Simulation summary

crystal  space group  functional  volume [Å³/atom]
Ni6Pt2Ge  C2/m  r2SCAN  12.0